Calculations on Rh2SbAsSe2 (P21) with r²SCAN+SOC yield a formation energy of -0.6 eV per atom.
With AM05, we obtain for Mo2AlRh (Pmm2) a theoretical band gap of 0.0 eV.
Calculations on CdN6 (C2) with r²SCAN yield a theoretical smallest direct gap of 2.752 eV.
Calculations on NaLiCdO2 (P3m1) (+3% biaxial strain in the (11-20) plane, other dimensions held) with GGA-PBEsol yield a theoretical band gap of 0.8 eV.
Calculations on Li4TeS3 (P1) with r²SCAN yield a volume of 20 Å³ per atom.
With HSE06+BSE, we obtain for HfZrO4 (Pmn21) a refractive index at 589 nm with excitons of 2.405.
With r²SCAN, we obtain for SiSn (P-6m2) (-1% (0001) biaxial strain) (remark: without LO-TO splitting) a highest zone-center phonon of 447 cm⁻¹.
With PET-OMAD-S (machine-learned potential), we obtain for Mg2Y6Ga3Si (I4mm) a bulk modulus of 57 GPa.